DFT results

## face-centered cubic rhodium metal, (311) face, 4.6 Å thick film
PET-MAD-S 1.6 (machine-learned potential) results
γ_surf: 2.68 J m⁻²

## β-tin silicon (space group I4₁/amd)
DFT (r2SCAN) results
lattice parameter a: 4.791 Å
unit-cell edge length c: 2.661 Å

## orthorhombic TiRuO₄ (space group Cmmm), (010) face, 9.9 Å thick film
DFT (PBEsol) results
density of electronic states g(E) within roughly 0.2 eV on either side of the Fermi level: 0.539 states/eV per atom
spin polarisation of the electronic states near the Fermi level: -17.12 %
maximum spin magnetic moment on a single atom: 0.647 Bohr magnetons

## orthorhombic In₅NP₃As (space group Imm2), (010) face, 8.2 Å thick film
hybrid DFT (HSE06) results
ionization potential: 5.31 eV

## bcc gold, (110) face, 9.2 Å thick film
MACE-MPA-0 (machine-learned potential) results
γ_surf: 0.73 J m⁻²
expt.: Au (Fm-3m): mean surface energy = 1.39 J/m² (at the melting point)

## hexagonal HfMoN₂ (space group P6̄m2), (112̄0) face, 3.6 Å thick film
PET-MAD-S 1.6 (machine-learned potential) results
γ_surf: 1.62 J m⁻²

## trigonal ZrTiSn₂S₈ (space group P3m1), P incorporated on the S sublattice (site 8 of 8), with 4.17% phosphorus
PBE+D3(BJ) results
theoretical electronic gap between occupied and empty levels: 0.000 eV

## rhombohedral GaAlO₃ (space group R32), Zr incorporated on the Al sublattice, 1 out of 8
DFT (PBEsol) results
substitution energy: 2.01 eV

## chalcopyrite AgGaS2 (space group I-42d), (110) surface, 6.0 Å film
DFT (r2SCAN) results
γ_surf: 0.47 J m⁻²

## rhombohedral ordered AlSe₀.₅S₀.₅ (space group R3m)
HSE06@PBE results
theoretical minimum direct band gap: 3.251 eV

## SnSi4C3Ge2 (space group R3m), (11-20) surface, 3.5 Å film
DFT (PBE) results
ionization potential: 4.63 eV

## orthorhombic ordered Ge₀.₀₆₂₅Si₀.₉₃₇₅ (space group Amm2)
WC results
theoretical largest Eg near the Fermi energy: 0.442 eV
theoretical electronic gap between occupied and empty levels: 0.442 eV

## tetragonal ScV₄N₅ (space group P4/mmm), neutral N vacancy (4-fold site), simulation box of 30 atoms
DFT (PBEsol) results
density of electronic states g(E) within roughly 0.4 eV on either side of the Fermi level: 0.569 states/eV per atom
spin polarisation of the electronic states near the Fermi level: -2.23 %
total spin magnetic moment of the cell: 0.782 Bohr magnetons
maximum spin magnetic moment on a single atom: 0.058 Bohr magnetons

## SrCeO3 (space group P3m1), neutral Sr vacancy, under -1.5% of biaxial strain in the (0001) plane (on the ordered crystal's own axes), 45-atom cell
DFT (PBE) results
total spin magnetic moment of the cell: 2 Bohr magnetons
maximum spin magnetic moment on a single atom: 0.404 Bohr magnetons

## rhombohedral Ti₂Pt₂GeSi (space group R3m), neutral antisite Ti on the Pt sublattice (next to 3 Ge, 1 Si and 4 Ti), simulation box of 24 atoms
DFT (PBEsol) results
total spin magnetic moment of the cell: 3.999 Bohr magnetons
maximum spin magnetic moment on a single atom: 1.162 Bohr magnetons

## tetragonal LaMn₂Ge₂ (space group I4/mmm), Al incorporated on the Ge sublattice, 1 out of 10
DFT (PBEsol) results
lattice parameter a: 4.011 Å
unit-cell edge length c: 10.93 Å
⟨dNN⟩ (dopant site, 4-fold coordination): 2.445 Å
relative change in mean atomic volume: 0.642 %